Computed values

When TiCaTeO6 (space group #163) (at 300 K) is calculated with r²SCAN, the lattice thermal conductivity κL of an individual 100 nm crystallite along the a axis is 5.8 W/mK, the lattice contribution to the thermal conductivity along b within one grain of size 100 nm is 5.8 W/mK and the lattice thermal conductivity along the c axis within a single 100 nm grain is 2.9 W/mK. We ran r²SCAN+U on FePbP2O7 (space group #14) and found that its rms displacement of Pb along the a axis at 298 K is 0.095 angstrom, its b-axis RMS displacement of Pb at 298 K is 0.100 angstrom, its 298 K rms displacement ⟨u_c²⟩^(1/2) of lead atoms is 0.118 angstrom, its rms displacement of Fe along the a axis at 298 K is 0.089 angstrom, its b-axis RMS displacement of Fe at 298 K is 0.082 angstrom and its 298 K rms displacement ⟨u_c²⟩^(1/2) of iron atoms is 0.099 angstrom. We ran r²SCAN on VMg2Y3S8 (space group #166) and found that its √⟨u²⟩ per Cartesian component for Y at 298 K is 0.099 angstrom, its √⟨u²⟩ per Cartesian component for Mg at 298 K is 0.105 angstrom, its √⟨u²⟩ per Cartesian component for V at 298 K is 0.094 angstrom and its √⟨u²⟩ per Cartesian component for S at 298 K is 0.098 angstrom. We ran r²SCAN on LaSO4Cl (space group #14) and found that its valence-band Fröhlich constant is 8.01 and its averaged LO-phonon energy ELO is 39 meV. We ran r²SCAN on Ca2RuO4 (space group Pbca) and found that its rms displacement of O along the a axis at 298 K is 0.090 angstrom, its b-axis RMS displacement of O at 298 K is 0.087 angstrom and its 298 K rms displacement ⟨u_c²⟩^(1/2) of oxygen atoms is 0.079 angstrom. We ran r²SCAN on calcium tetrafluoroborate (space group #12) and found that its Fröhlich α (electrons) is 3.85, its electron-polaron binding energy Eb is 268 meV, its effective mass of the electron polaron is 1.8 m0 and its averaged LO-phonon energy ELO is 66 meV. We ran r²SCAN on AuPdTeO6 (space group #15) (at 300 K) and found that its cubic-to-harmonic force ratio in percent at classical thermal displacements is 15, its four-phonon percentage of the total scattering rate of heat-carrying phonons is 4 and its coherences' conductivity κC as a percentage of total lattice thermal conductivity is 2. When CaHPO3·H2O (space group #14) is calculated with r²SCAN+rVV10, the mean vibrational wavenumber of the Ca sublattice is 217 cm⁻¹, the mean vibrational wavenumber of the H sublattice is 1609 cm⁻¹, the mean vibrational wavenumber of the P sublattice is 586 cm⁻¹ and the mean vibrational wavenumber of the O sublattice is 454 cm⁻¹. When ZnMg3O4 (space group #123) is calculated with HSE, the clamped-ion dielectric permittivity ε(∞) is 3.31, the refr. index is 1.82, the birefringence δ is 0.014, the below-bandgap Fresnel reflectance is 0.084 and the electronic polarisability is 7.82 Å³ per formula unit. When Mg2TeS (space group #122) is calculated with r²SCAN, the dE_g/dT at 300 K is -1.16 meV/K, the band gap ZPR is -230 meV, the band-gap renormalisation ΔEg at T = 300 K is -464 meV, the change in band gap from 0 to 300 K is -234 meV and the mean optical dielectric constant is 4.50. We ran r²SCAN on NdLiGeO4 (space group #60) (at 600 K) and found that its lattice thermal conductivity κL of an individual 100 nm crystallite along the a axis is 2.4 W/mK, its lattice contribution to the thermal conductivity along b within one grain of size 100 nm is 1.9 W/mK and its lattice thermal conductivity along the c axis within a single 100 nm grain is 2.1 W/mK. We ran r²SCAN on ZnCuBa2O2Se2 (space group #156) (at 300 K) and found that its lattice thermal conductivity (kL) is 2.3 W/mK, its κ_lat without phonon-isotope scattering is 2.3 W/mK, its polycrystalline lattice thermal conductivity (100 nm grain size) is 1.8 W/mK, its thermal diffusivity α (lattice only) is 1.4 mm²/s, its ρc_v is 1.69 MJ/(m³ K) and its heat-capacity-weighted anharmonic phonon linewidth as a percentage of frequency is 2.9. When conduction electrons in caesium iodate (space group #160) is calculated with HSE06+SOC, the thermopower S with 1e+18 carriers/cm³ at 900 K is -590 μV K⁻¹, the thermopower S with 1e+19 carriers/cm³ at 900 K is -393 μV K⁻¹, the thermopower S with 1e+20 carriers/cm³ at 900 K is -207 μV K⁻¹ and the thermopower S with 1e+21 carriers/cm³ at 900 K is -92 μV K⁻¹. When conduction electrons in SnZnMgSe4 (space group #82) is calculated with r²SCAN+SOC, the thermopower S with 1e+18 carriers/cm³ at 900 K is -474 μV K⁻¹, the thermopower S with 1e+19 carriers/cm³ at 900 K is -284 μV K⁻¹, the thermopower S with 1e+20 carriers/cm³ at 900 K is -148 μV K⁻¹ and the thermopower S with 1e+21 carriers/cm³ at 900 K is -93 μV K⁻¹. We ran r²SCAN on 1:2 ordered perovskite barium zinc tantalum oxide and found that its atomic volume is 14 Å3/atom. We ran r²SCAN on AuLaO3 (space group #57) and found that its Raman shift Δν̃ of the most intense peak is 655 cm⁻¹, its Raman peak area percent (strongest line) is 39, its absolute Raman efficiency of the dominant peak is 1100 ×10⁻⁹ per cm per sr, its differential Raman cross section per unit volume summed over all lines is 2700 ×10⁻⁹ per cm per sr and its mean optical dielectric constant is 5.26. When MgBe2Te3 (space group Cc) is calculated with r²SCAN+rVV10, the atomic volume is 26 Å3/atom. We ran r²SCAN+U on FeMn3O8 (space group #186) and found that its upper limit of the phonon spectrum is 714 cm⁻¹, its frequency of the uppermost LO branch as q → 0 is 714 cm⁻¹, its average phonon frequency is 426 cm⁻¹, its Debye temperature θD from the average phonon frequency is 817 K, its max. phononic bandgap width is 0 cm⁻¹ and its ZPE is 79.2 meV atom⁻¹. When melilite-type Be2Pr2GeO7 is calculated with r²SCAN, the 298 K rms displacement ⟨u_c²⟩^(1/2) of praseodymium atoms is 0.067 angstrom, the rms vibrational amplitude of praseodymium in a direction perpendicular to c at 298 K is 0.060 angstrom, the 298 K rms displacement ⟨u_c²⟩^(1/2) of beryllium atoms is 0.069 angstrom, the rms vibrational amplitude of beryllium in a direction perpendicular to c at 298 K is 0.075 angstrom, the 298 K rms displacement ⟨u_c²⟩^(1/2) of germanium atoms is 0.059 angstrom and the rms vibrational amplitude of germanium in a direction perpendicular to c at 298 K is 0.055 angstrom. We ran r²SCAN+rVV10 on In2Se2S (space group #12) and found that its upper limit of the phonon spectrum is 332 cm⁻¹, its frequency of the uppermost LO branch as q → 0 is 331 cm⁻¹, its average phonon frequency is 147 cm⁻¹, its Debye temperature θD from the average phonon frequency is 281 K, its max. phononic bandgap width is 20 cm⁻¹ and its ZPE is 27.3 meV atom⁻¹. We ran r²SCAN+U on Rb2V3O8 (space group P4bm) and found that its atomic volume is 17 Å3/atom. When holmium sesquiselenide (space group #70) (at 300 K) is calculated with r²SCAN+rVV10, the lattice thermal conductivity (kL) is 2.8 W/mK, the κ_lat without phonon-isotope scattering is 2.9 W/mK, the polycrystalline lattice thermal conductivity (100 nm grain size) is 1.6 W/mK, the thermal diffusivity α (lattice only) is 2.0 mm²/s, the ρc_v is 1.44 MJ/(m³ K) and the heat-capacity-weighted anharmonic phonon linewidth as a percentage of frequency is 1.1. When conduction electrons in kesterite-type ZnCu2GeTe4 is calculated with HSE06+SOC, the thermopower S with 1e+18 carriers/cm³ at 300 K is -374 μV K⁻¹, the thermopower S with 1e+19 carriers/cm³ at 300 K is -189 μV K⁻¹, the thermopower S with 1e+20 carriers/cm³ at 300 K is -65 μV K⁻¹ and the thermopower S with 1e+21 carriers/cm³ at 300 K is -32 μV K⁻¹. When CuAlO(AsO4) (space group P21/c) is calculated with r²SCAN and HSE06, the highest polar longitudinal optical phonon frequency is 1019 cm⁻¹.